Computed values

(10-10) Hf1 Mo1 Si1 surface in P-62m, 18.2 Å film | DFT (PBEsol) | γ$_{surf}$ 2.60 J m⁻²